crystal  case  theory  remark  result
vacuum-separated HfO₂ (110) slab containing 8 cation planes and constructed from the non-centrosymmetric orthorhombic structure (space group Pca2_1)  polar c axis, coverage of 3 HCl per 36 Å² on each face  r2SCAN+rVV10  not checked against measurements; some molecules are loosely bound and turn easily; sensitive to the arrangement of H; the k-mesh can miss a band edge  bulk-based electron affinity of the surface with the higher vacuum level 3.69 eV; depth of the bulk conduction band minimum below vacuum on the lower-vacuum-level side 3.52 eV
gaseous AlCpH  name: (cyclopentadienyl)hydridoaluminium  binary-encounter-Bethe (BEB) theory on Hartree-Fock orbitals with an ωB97M-V threshold  not checked against measurements  maximum total electron-impact ionization cross section 14.6 Å²; electron energy at the peak of the ionisation cross section 65 eV